DFT results

3C-silicon carbide, under biaxial strain of +3% in the (111) plane, other dimensions fixed by rSCAN -> theoretical band gap 1.61 eV; vs expt.: unstrained SiC (3C, F-43m): band gap = 2.23 eV (298 K, indirect)
NaSeH (Pbcm, #57) by RPBE -> mean electron mass 0.30 m_e
CuSnO₂ (P4mm, #99) by PBE+D3(BJ) (remark: doubtful) -> density 5.814 g/cm³, lattice constant c 4.134 Å
CdZn2Te3 (I-4m2), +4.5% shear strain between [001] and [110] by DFT-PBEsol (remark: without LO-TO splitting) -> top optical phonon 186 cm-1
WAg (Cmmm, #65) by DFT-PBEsol -> volume 16.0 Å³/atom
Zr5C3Si2 (R-3m), at 3 GPa by DFT-PBE (remark: doubtful: the average over energy may be far from the value at the Fermi level itself, and can even change the other way) -> density of states within about 0.2 eV of the Fermi level 0.279 states/eV per atom
AlGa₃N₂P₂ (P3m1, #156), (0001) in-plane biaxial strain of +2.4% by WC -> theoretical band gap 0.00 eV
SiGe (Pmna, #53), strained +4.5% in shear between [100] and [010] by MS2 -> energy relative to the unstrained cell 6.346 meV/atom, shear stress 2.093 GPa
Ag₂BiAsSnS₆ (P312, #149) by DFT-PBE -> theoretical band gap 0.00 eV
BaTiS2H2 (Pmm2) by PET-OMat-S (machine-learned potential) -> energy of formation -0.90 eV/atom
In₂ClI (Amm2, #38) by DFT (LDA) -> volume 30.4 Å³/atom
W₂MoCrN₄ (Cm, #8), under biaxial strain of +1.5% in the (100) plane, other dimensions fixed by DFT-PBE (remark: doubtful) -> mean distance to the nearest neighbour 2.124 Å, shortest distance from Cr to its first shell of neighbours 2.077 Å, longest distance from Cr to its first shell of neighbours 2.229 Å
HfZrTi₂O₈ (C222, #21), +2% uniaxial strain parallel to [010] by DFT-PBEsol -> longest distance from O to its first shell of neighbours 2.179 Å, mean transverse strain -0.625 %
Ti2N2O (Cmc21) by DFT-PBEsol -> lowest optical phonon at the zone centre (negative if imaginary) 106.3 cm⁻¹
TiZrO₄ (P4̄m2, #115) by DFT-PBEsol -> density 5.403 g/cm³, mean distance to the nearest neighbour 1.986 Å, lattice constant a 3.483 Å, lattice constant c 5.146 Å, mean distance from the Ti site to its 4 nearest neighbours 1.957 Å; vs expt.: TiZrO4 (orthorhombic, Pbcn): density = 5.15 g/cm³ (theoretical density from unit cell)
zinc diselenide (P6₃/mmc, #194) by PBE+D3(BJ) -> energy relative to the pyrite structure 302.1 meV/atom
LiSbS₂ (P3̄m1, #164) by DFT-PBE -> elastic constant C13 15.36 GPa, elastic constant C33 75.18 GPa, elastic constant C44 14.39 GPa, Poisson's ratio (Hill average) 0.277, longitudinal speed of sound in a polycrystal 4.342 km/s, transverse speed of sound in a polycrystal 2.410 km/s
Re₂S₃Se (P3m1, #156) by PBE+D3(BJ) -> density of states within about 0.2 eV of the Fermi level 0.758 states/eV per atom
AuAg₂Sn₂ (Aea2, #41) by DFT-PBEsol -> theoretical band gap 0.00 eV
Ga₂AlNP₂ (Imm2, #44), 10 GPa by HSE06@PBE -> theoretical smallest direct gap 1.276 eV
TiTa5Ru6 (P2/m) by SCAN (remark: doubtful: it includes the strain energy of another functional's geometry) -> energy of formation -0.50 eV/atom
Au₂Ag₃In₃ (Pmm2, #25) by vdW-DF-cx (remark: doubtful: it includes the strain energy of another functional's geometry) -> energy of formation -0.05 eV/atom
ScGa3N4 (Pm) by DFT-r2SCAN -> mean electron mass 0.22 m_e
Cu3Co3Ni4 (P4mm) by MACE-MPA-0 (machine-learned potential) -> shear modulus (Hill average) 84.32 GPa, Young's modulus (Hill average) 218.1 GPa, elastic constant C11 312.6 GPa, elastic constant C12 75.46 GPa, elastic constant C13 139.0 GPa, elastic constant C33 252.8 GPa
silver selenide (Fm3̄m, #225), (001) in-plane biaxial strain of -2.4% by PET-OMAD-S (machine-learned potential) -> lowest optical phonon at the zone centre (negative if imaginary) 69.12 cm⁻¹
KMnS2 (C2/c), +1.6% uniaxial strain along [100] by DFT-PBE -> longest distance from K to its first shell of neighbours 3.540 Å, mean transverse strain -0.433 %
CuGe₂N₃ (Cmc2₁, #36), (001) in-plane biaxial strain of -2.4% by PET-MAD-S 1.6 (machine-learned potential) -> volume 10.8 Å³/atom
SrFeBO₄ (Ccc2, #37) by DFT-r2SCAN -> net moment 0.00 μB/atom
WMoS₂Se₂ (P6̄m2, #187), (0001) in-plane biaxial strain of -0.5% by PBE+D3(BJ) (remark: doubtful) -> mean electronic relative permittivity 13.29
Li₂FeO₂F (P3̄m1, #164) by PBE+U -> energy of formation -2.37 eV/atom
M'-YTaO4 (P2/c) by DFT-r2SCAN (remark: doubtful: it includes the strain energy of another functional's geometry) -> energy relative to the P-4m2 structure -241.5 meV/atom
K4ZrCO6 (Imm2) by DFT-PBEsol -> energy of formation -2.04 eV/atom